First-principles data

## I-42d SiO2(110)/R-3m NaYS2(10-14) interface
r²SCAN+rVV10 with HSE06 band edges results
VBO (film − the substrate): -2.96 eV
CBO (film − the substrate): 1.68 eV

## P63/mmc BaAgP(10-10)/I-42m Cu2HgSiTe4(001) interface
r²SCAN+rVV10 with HSE06 band edges results
VBO (film − the substrate): 0.713 eV
CBO (film − the substrate): 0.755 eV

## Pnma PrScO3(100)/R-3m SrCN2(01-12) interface
r²SCAN+rVV10 with HSE06 band edges results
remark: 4f levels left out
VBO (film − the substrate): -1.40 eV
CBO (film − the substrate): 0.258 eV

## P63/mmc MoSe2(0001)/Pnma SrGd2O4(100) interface
r²SCAN+rVV10 with HSE06 band edges results
remark: 4f levels left out
VBO (film − the substrate): -0.0926 eV
CBO (film − the substrate): -3.78 eV

## Fm-3m K2SiF6(110)/F-43m ScPtSb(110) interface
r²SCAN+rVV10 with HSE06 band edges results
VBO (film − the substrate): -7.27 eV
CBO (film − the substrate): 2.16 eV

## Ia-3 Sc2O3(100)/F-43m GaN(100) interface
r²SCAN+rVV10 with HSE06 band edges results
VBO (film − the substrate): -1.99 eV
CBO (film − the substrate): 0.692 eV
measured: the interface of GaN with Sc2O3: valence band offset 0.4 eV (GaN's edge is the higher, plasma-enhanced MBE film, XPS), conduction band offset 2.1 eV (Sc2O3's edge is the higher, plasma-enhanced MBE film, XPS)

## I41/amd BaCu2O2(100) on P63/mmc WSe2(0001)
r²SCAN+rVV10 with HSE06 band edges results
VBO (film − the substrate): 0.275 eV
CBO (film − the substrate): 1.44 eV

## R-3m KHoS2(0001)/R-3c Al2O3(0001) interface
r²SCAN+rVV10 with HSE06 band edges results
remark: 4f levels left out
VBO (film − the substrate): 2.63 eV
CBO (film − the substrate): -2.39 eV